Computed values

[r2SCAN+rVV10] one Cs atom on free-standing pristine monolayer 1H-MoS2 (remark: not checked against measurements): penetration barrier through the sheet from the landing site = 14.05 eV
[ωB97M-V/SMD//B3LYP-D4 with 12 explicit outer waters] dication [Ti(SO₄)(H₂O)₅]²⁺ in water, pentagonal bipyramidal, singlet, ligand bound by 2 sulfuryl O; ligand, in any protonation state: sulfate (remark: a species may have a lower form): intrinsic atomic orbital charge summed over the explicit outer waters = 0.87 e